- gas-phase reaction LaCl3(NMe3) → LaCl3 + NMe3: PBE0-D3(BJ) (remark: not checked against measurements) bond-breaking enthalpy at 298 K 137.5 kJ/mol, reaction entropy change at 298 K, 1 bar 167 J/(mol K)
- the gas-phase reaction Cr(CO)5(PEt3) → Cr(CO)5 + PEt3: ωB97M-V//PBE0-D3(BJ) (remark: this method missed its lab check) bond-breaking enthalpy at 298 K 202.4 kJ/mol, G(products) − G(reactants) at 298 K and 1 bar 143 kJ/mol, G(products) − G(reactants) at 500 K and 1 bar 102 kJ/mol, G(products) − G(reactants) at 700 K and 1 bar 62 kJ/mol